When an O atom (bonded to 2 In and 1 Ga; 3.41 Å from the defect) at an O vacancy with one H 4.0 Å away (charge -1; as H on metal; the missing O was bonded to 1 In, 1 Ga and 1 Zn; the metals nearest to the vacant site are Ga at 1.4 Å, In at 1.7 Å, Zn at 2.2 Å, Zn at 3.3 Å and In at 3.5 Å) in InGaZnO4 (amorphous) is calculated with r²SCAN (remark: such values missed their lab check; a learned potential made the glass; metals trap two of the electrons, and in HSE06 such forms are almost never as stable as charge +1), the C_Q (e²qQ/h) of ¹⁷O is 3.87 MHz and the asymmetry η_Q of the quadrupole coupling tensor is 0.60.